First-principles data

rutile TiO2, under +2.25% shear between [100] and [001] | WC | calculated direct band gap 1.849 eV; vs lab value: unstrained TiO2 (rutile, P42/mnm): smallest direct gap 3.2 eV
SrHfO3 (No. 127) | r2SCAN | volume 13.6 Å³/atom
TiNbSi4 (No. 22) | PET-MAD-S 1.6 (machine-learned potential) | lowest Γ-point phonon frequency excluding acoustic modes (imaginary reported as negative) 199.4 cm-1
MgZn3O4 (No. 8), uniaxially strained by +1% along [001] | PBE | strain energy per atom 0.427 meV/atom | uniaxial tensile stress (negative in compression) 1.192 GPa
Mn3Co3Ni2N2 (No. 115) | optB88-vdW | N(E) within ~0.2 eV of E_F 0.978 states/eV per atom | spin polarisation of the electronic states near the Fermi level -4.67 % | largest atomic spin magnetic moment 2.496 μ_B
PtCu2Al3 (No. 123), under +2.25% shear between [001] and [100] | r2SCAN | N(E) within ~0.2 eV of E_F 0.249 states/eV per atom | strain energy per atom 2.157 meV/atom | tangential stress 2.284 GPa
Na3LiZn2S4 (Imm2) | LAK (remark: doubtful) | orientationally averaged effective hole mass (harmonic average) 1.241 m_e
In6GaAlN8 (No. 156), uniaxially strained by -4.5% along [0001] | GFN1-xTB (tight binding) | strain energy per atom 11.90 meV/atom | uniaxial tensile stress (negative in compression) -5.126 GPa